{"formula": "Ba3 O9 Pd1 Sn2", "sg": "No. 164", "xc": "r2SCAN", "C11 [GPa]": 285, "C12 [GPa]": 88.3, "C13 [GPa]": 90.6, "C33 [GPa]": 282, "C44 [GPa]": 103, "C14 [GPa]": -4.9}
{"formula": "C₁₆H₁₂CoN₂O₄", "sg": "No. 9", "xc": "r2SCAN+rVV10", "C44 [GPa]": 5.2, "C55 [GPa]": 4.8, "C66 [GPa]": 7.0, "C15 [GPa]": -4.9, "C25 [GPa]": -4.0, "C35 [GPa]": 0.5}
{"formula": "La1 Sc1 Se6 Y2", "sg": "No. 146", "xc": "r2SCAN+rVV10", "C11 [GPa]": 92.4, "C12 [GPa]": 56.3, "C13 [GPa]": 46.6, "C33 [GPa]": 80.7, "C44 [GPa]": 26.0, "C14 [GPa]": -3.4}
{"formula": "La2 Mn1 S6 Zr1", "sg": "No. 14", "xc": "r2SCAN", "C44 [GPa]": 48.3, "C55 [GPa]": 30.1, "C66 [GPa]": 34.0, "C15 [GPa]": 1.6, "C25 [GPa]": 2.3, "C35 [GPa]": 0.6}
{"formula": "Nb1 P1 Pd5", "sg": "No. 123", "xc": "r2SCAN", "C11 [GPa]": 229, "C12 [GPa]": 181, "C13 [GPa]": 158, "C33 [GPa]": 263, "C44 [GPa]": 54.7, "C66 [GPa]": 69.4}
{"formula": "C₂₈H₃₄", "sg": "No. 2", "xc": "r2SCAN+rVV10", "C45 [GPa]": 5.7, "C46 [GPa]": 5.5, "C56 [GPa]": 3.3}
{"formula": "NaLiSi2O5·2H2O", "sg": "C2/c", "xc": "r2SCAN", "C11 [GPa]": 120, "C12 [GPa]": 40.2, "C13 [GPa]": 26.7, "C22 [GPa]": 88.1, "C23 [GPa]": 21.0, "C33 [GPa]": 104}
{"formula": "Ca2InAlS5", "sg": "Cmc21", "xc": "r2SCAN", "C11 [GPa]": 131, "C12 [GPa]": 33.9, "C13 [GPa]": 21.4, "C22 [GPa]": 67.1, "C23 [GPa]": 45.5, "C33 [GPa]": 55.9}
{"formula": "As4 Ni4 Sc3", "sg": "No. 71", "xc": "r2SCAN", "C11 [GPa]": 240, "C12 [GPa]": 111, "C13 [GPa]": 82.0, "C22 [GPa]": 192, "C23 [GPa]": 84.5, "C33 [GPa]": 274}
{"formula": "B2 Mg3 Rh4", "sg": "No. 10", "xc": "r2SCAN", "C11 [GPa]": 169, "C12 [GPa]": 96.4, "C13 [GPa]": 115, "C22 [GPa]": 323, "C23 [GPa]": 64.7, "C33 [GPa]": 234}
{"formula": "Ba3 Ga2 Ge2", "sg": "No. 71", "xc": "r2SCAN", "C11 [GPa]": 85.0, "C12 [GPa]": 15.2, "C13 [GPa]": 17.0, "C22 [GPa]": 71.6, "C23 [GPa]": 23.1, "C33 [GPa]": 62.7}
{"formula": "C₁₀H₁₆Li₄N₂O₁₀", "sg": "No. 2", "xc": "r2SCAN+rVV10", "C45 [GPa]": -2.1, "C46 [GPa]": 6.6, "C56 [GPa]": -1.6}
{"formula": "Al1 F6 Pd1 Rb1", "sg": "No. 62", "xc": "r2SCAN", "C11 [GPa]": 52.1, "C12 [GPa]": 14.8, "C13 [GPa]": 26.9, "C22 [GPa]": 119, "C23 [GPa]": 31.1, "C33 [GPa]": 76.8}
{"formula": "β-ruthenium tetraphosphide", "xc": "r2SCAN", "C45 [GPa]": 27.5, "C46 [GPa]": 3.3, "C56 [GPa]": -1.3}
{"formula": "La3 Mn4 Si4 Y1", "sg": "No. 99", "xc": "r2SCAN", "C11 [GPa]": 147, "C12 [GPa]": 29.2, "C13 [GPa]": 42.9, "C33 [GPa]": 81.9, "C44 [GPa]": 46.8, "C66 [GPa]": 61.2}
{"formula": "Ir1 Mg6 Rh1", "sg": "No. 25", "xc": "r2SCAN", "C44 [GPa]": 10.9, "C55 [GPa]": 32.3, "C66 [GPa]": 27.3}
{"formula": "Al2 Ba3 Si1 Sn1", "sg": "No. 44", "xc": "r2SCAN", "C44 [GPa]": 20.2, "C55 [GPa]": 14.5, "C66 [GPa]": 31.1}
{"formula": "I2 La2 Te1", "sg": "No. 166", "xc": "r2SCAN+rVV10", "C11 [GPa]": 38.3, "C12 [GPa]": 16.9, "C13 [GPa]": 15.8, "C33 [GPa]": 29.5, "C44 [GPa]": 9.7, "C14 [GPa]": -5.2}
{"formula": "As2 O9 Sr2 Ti1", "sg": "No. 9", "xc": "r2SCAN", "C11 [GPa]": 187, "C12 [GPa]": 57.5, "C13 [GPa]": 72.1, "C22 [GPa]": 193, "C23 [GPa]": 60.3, "C33 [GPa]": 116}
{"formula": "C₁₈H₁₂F₄MnN₂O₆", "sg": "No. 2", "xc": "r2SCAN+rVV10", "C24 [GPa]": -6.8, "C25 [GPa]": -2.8, "C26 [GPa]": 19.1, "C34 [GPa]": -5.1, "C35 [GPa]": -2.0, "C36 [GPa]": 14.1}
{"formula": "Nb2 Si4 V3", "sg": "No. 14", "xc": "r2SCAN", "C44 [GPa]": 104, "C55 [GPa]": 102, "C66 [GPa]": 137, "C15 [GPa]": 0.8, "C25 [GPa]": -13.1, "C35 [GPa]": -0.7}
{"formula": "Al1 Pr1 Si2", "sg": "No. 164", "xc": "r2SCAN", "C11 [GPa]": 134, "C12 [GPa]": 64.4, "C13 [GPa]": 50.8, "C33 [GPa]": 129, "C44 [GPa]": 53.5, "C14 [GPa]": 13.8}
{"formula": "C₁₀H₅Cl₂NO₂", "sg": "No. 2", "xc": "r2SCAN+rVV10", "C24 [GPa]": -0.9, "C25 [GPa]": -3.1, "C26 [GPa]": -5.1, "C34 [GPa]": 0.8, "C35 [GPa]": -7.8, "C36 [GPa]": -1.8}
{"formula": "beta-zinc phosphate", "xc": "r2SCAN", "C46 [GPa]": -4.2}